Simulation summary

non-crystalline InGaZnO<sub>4</sub> formed by cooling at 270 kelvin per picosecond, In atom (bonded to 5 O at 2.08 to 2.25 Å), defect-free, quenched sample 5; r²SCAN with semicore states (remark: such values missed their lab check, which had only other elements; a learned potential made the glass); quadrupole coupling C_Q of ¹¹⁵In: 276 MHz